At the PBEsol+D3 level, InGa5As6 (R3) (remark: doubtful: the gap is so narrow that the bands may be inverted) shows a mean electron mass of 0.02 electron masses.
At the DFT-PBE level, CaO$_3$Zr (P4mm, #99) (constrained to the PbZrO$_3$ lattice) shows a mean electron mass of 0.66 electron masses.
According to PBE+D4, Cd$_5$S$_3$Se$_2$ (R3m, #160) has a mean electron mass of 0.09 electron masses.
According to DFT-PBE, Cd$_3$S$_5$SeZn$_3$ (P3m1, #156) has a mean electron mass of 0.13 electron masses.
According to DFT-PBE, MgCdZn4O6 (Cm) (-2.4% uniaxial strain along [010]) has a mean electron mass of 0.16 electron masses.
According to BLYP, N$_8$Si$_3$Zr$_3$ (R3, #146) (constrained to the Zr$_3$Ge$_3$N$_8$ lattice) has a mean electron mass of 1.10 electron masses.
At the DFT (LDA) level, ZrTiO4 (Pmn21) shows a mean electron mass of 0.92 electron masses.
According to DFT-r2SCAN, Lu$_2$N$_3$Y (Immm, #71) (remark: doubtful) has a mean electron mass of 0.18 electron masses.